Simulation summary

| Crystal | Symmetry | Case | Functional | Remark | Result |
|---|---|---|---|---|---|
| Zr2MgAl | Cmmm | on the lattice of Zr2ZnAl | r²SCAN | doubtful | mean Fermi speed 3.222 10⁵ m/s |
| AuInAg2 | P4/mmm | on the lattice of AuInSn2 | PBEsol | doubtful | mean Fermi speed 8.440 10⁵ m/s |
| Al3Sn | #221 | - | HSE12 | doubtful | mean Fermi speed 13.58 10⁵ m/s |
| Zn2AgGa | P4/mmm | - | r²SCAN | doubtful | mean Fermi speed 11.62 10⁵ m/s |
| AgInS2 | P3m1 | - | OFR2 | doubtful | mean Fermi speed 2.537 10⁵ m/s |
| MgNbCo2 | #123 | same cell size and shape as MgNbPt2 | HSE06 | doubtful | mean Fermi speed 5.717 10⁵ m/s |
| Ti3Si | #221 | - | rSCAN | doubtful | mean Fermi speed 2.221 10⁵ m/s |
| AgInSn2 | #25 | - | optB88-vdW | - | mean Fermi speed 8.962 10⁵ m/s |
| Ba2CoGa | #160 | - | HSE06 | doubtful | mean Fermi speed 2.569 10⁵ m/s |
| La2Ag | #139 | - | PBEsol | - | mean Fermi speed 3.039 10⁵ m/s; isotropically averaged Drude plasma energy 4.259 eV; bare in-plane plasma frequency ωp,ab 4.289 eV; unscreened plasma frequency along c 4.199 eV; orientationally averaged ρλ figure of merit 11.90 10⁻¹⁶ Ω m²; basal-plane resistivity scaling figure of merit (ρ0λ) 12.28 10⁻¹⁶ Ω m² |
| ZrPdGa | #187 | - | HSE06 | - | mean Fermi speed 5.107 10⁵ m/s |
| Mn2AlGe | I4mm | +2% uniaxial strain along [110] | HSEsol | - | mean Fermi speed 3.725 10⁵ m/s; total energy per atom referenced to zero strain 4.903 meV atom⁻¹; σ (uniaxial, tension positive) 6.115 GPa |
| Zr2NiIn | P4/mmm | - | HISS | - | mean Fermi speed 3.518 10⁵ m/s; shear modulus (VRH average) 24.16 GPa; VRH-averaged elastic modulus E 67.99 GPa; stiffness matrix element C11 141.5 GPa; stiffness matrix element C12 123.8 GPa; stiffness matrix element C13 98.48 GPa |
| ScHfCuZn | #99 | - | LDA (VWN) | doubtful | mean Fermi speed 1.930 10⁵ m/s |
| Sr2AgMg | #123 | same cell size and shape as Sr2AgZn | MS2 | doubtful | mean Fermi speed 4.221 10⁵ m/s |
| WMoAl2 | Pmmm | - | LDA | doubtful | mean Fermi speed 5.935 10⁵ m/s |
| SnCu | R-3m | - | PBEsol | doubtful | mean Fermi speed 12.57 10⁵ m/s |
| Ir3In | Pm-3m | on the lattice of Pt3In | SG4 | doubtful | mean Fermi speed 3.115 10⁵ m/s |
| Al2RuPd | #225 | - | r2SCAN-L | doubtful | mean Fermi speed 4.980 10⁵ m/s |
| Ti2N | P-3m1 | on the lattice of Hf2N | PBEsol | - | mean Fermi speed 2.012 10⁵ m/s |
| AgGa3 | #123 | - | HSE06 | doubtful | mean Fermi speed 10.49 10⁵ m/s |
| ScAgZnAl | #216 | (001) in-plane biaxial strain of +1% | r2SCAN+rVV10 | - | mean Fermi speed 8.410 10⁵ m/s |
| InGa2Sn | #225 | - | HSE06 | - | mean Fermi speed 8.008 10⁵ m/s |
| ordered Mg0.75Cd0.25 | #221 | - | optB88-vdW | doubtful | mean Fermi speed 10.45 10⁵ m/s |
| AuCu I | - | -2.4% axial strain in the [001] direction | optB88-vdW | doubtful | mean Fermi speed 9.434 10⁵ m/s |
| Pd3Zn | Pm-3m | - | LDA | - | mean Fermi speed 3.733 10⁵ m/s |
| CaLa2Zn | P4/mmm | - | WC | doubtful | mean Fermi speed 2.469 10⁵ m/s |
| YZrInGa | #99 | same cell size and shape as ScZrInGa | AM05+SOC | doubtful | mean Fermi speed 2.951 10⁵ m/s |
| CuAg3 | #221 | - | PBEsol+SOC | doubtful | mean Fermi speed 9.762 10⁵ m/s |
| MoRu | Pmma | on the lattice of MoPt | PBEsol | doubtful | mean Fermi speed 3.512 10⁵ m/s |
| NiSn2 | #225 | - | r2SCAN-L | doubtful | mean Fermi speed 8.556 10⁵ m/s |
| RhPt | #123 | - | WC | doubtful | mean Fermi speed 3.886 10⁵ m/s |